crystal, symmetry, case, method, remark, result
LiLa2S3, C2/m, -, r2SCAN, -, calculated electronic band gap 0.0 eV
ordered Ta0.5Nb0.5, Cmmm, -, r2SCAN, -, total magnetic moment per atom 0.0 μB per atom
Hg2BeTe3, Cc, -, r2SCAN+rVV10, -, formation enthalpy -0.2 eV per atom
Ca2LaSnN, P4/mmm, neutral nitrogen monovacancy, r2SCAN+rVV10, -, net magnetic moment of the vacancy supercell relative to the pristine supercell 0.00 μB
BaAg2SiTe4, I222, -, r2SCAN+rVV10, -, bulk elastic modulus 32 GPa
(010) CuAlTeSe surface, Cc, atoms: as cut, "HSE06, as a correction to r2SCAN+rVV10", -, HSE06 ionization potential 5.21 eV; HSE06 electron affinity 2.80 eV
Zr4CuN2, I4/mmm, -, r2SCAN, -, formation enthalpy -1.2 eV per atom
Y2CoC, Cmcm, -, r2SCAN, the magnetic order is undecided, total magnetic moment per atom 0.0 μB per atom
Ta4W5, I4/mmm, -, r2SCAN, -, atomic volume 17 Å3/atom
Ho2RhCu, P21/m, -, r2SCAN+rVV10, -, "plasma frequency along the a axis 3.48 eV; plasma frequency along the b axis 4.82 eV; ħω_p,c 4.26 eV; highest Drude plasma frequency along any direction 4.82 eV"
VTe3, Cmcm, -, r2SCAN+rVV10, -, formation enthalpy -0.2 eV per atom
Ga2SiTe, I-42d, -, r2SCAN+rVV10, -, calculated density 4.81 g/cm^3; energy above the lowest-energy combination of other phases 28 meV atom⁻¹; cohesive energy per atom 3.53 eV per atom
(110) SrSmAlO4 surface, I4mm, -, r2SCAN+rVV10, 4f levels left out, CBM depth below vacuum (semi-local functional) 2.43 eV; semilocal ionization energy 6.31 eV
Mg5Nb5O17, Pnnm, -, r2SCAN, -, atomic volume 12 Å3/atom
CaAl2O4, P21, -, DD-r2SCANH, -, offset of the lowest direct gap above the band gap computed with DD-r²SCANH 0.11 eV
In5SnSb3Te, C2221, -, HSE06, -, calculated minimum direct energy gap 0.32 eV; calculated energy gap including spin-orbit interaction 0.09 eV
BaTm2Te4, Pnma, -, HSE06, 4f levels left out, calculated minimum direct energy gap 1.41 eV; calculated energy gap including spin-orbit interaction 1.17 eV
Cu2ZnTiSe4, Pmn21, -, r2SCAN, -, atomic volume 22 Å3/atom
Sr2CuGaO3S, P4/nmm, -, r2SCAN, -, total magnetic moment per atom 0.0 μB per atom
(201) Y5Sn4 surface, Cmce, -, r2SCAN, -, workfunction 3.7 eV
Cu3TaTe2Se2, Cmm2, -, HSEsol, -, calculated electronic band gap 1.9 eV
AgSn2Se3, Immm, -, r2SCAN+rVV10, -, calculated density 6.71 g/cm^3; energy above the lowest-energy combination of other phases 23 meV atom⁻¹; cohesive energy per atom 3.41 eV per atom; density of states at the Fermi energy 0.34 per eV per atom
CuMoO4-III, P-1, (001) surface, r2SCAN+U, -, valence band maximum below the vacuum level 8.7 eV
(010) Ni6CuZn3 surface, P21/m, -, RPBE, -, RPBE ΔE_ads(*O) 0.119 eV; ΔE_ads(OOH) at the RPBE level 3.51 eV; O adsorption energy minus OOH adsorption energy (RPBE) -3.39 eV